| Compound | Symmetry | Theory | Remark | Result |
|---|---|---|---|---|
| Al5Ir4Mo | No. 123 | PBEsol | - | bulk modulus B_0 230 GPa |
| Hf2VSe4Te2 | P3m1 | r2SCAN | - | density of electronic states g(E) within roughly 0.2 eV on either side of the Fermi level 0.301 states/eV per atom; spin polarisation in the vicinity of the Fermi level 65.21 %; maximum site-projected spin moment 1.583 Bohr magnetons |
| ScCuSe2 | C2/m | HSE06 | - | calculated lowest direct band-gap energy E_dir 1.640 eV |
| Ti3S3Se2Te | No. 156 | r²SCAN+rVV10 | without LO-TO splitting | highest optical phonon frequency at Γ 376 cm⁻¹ |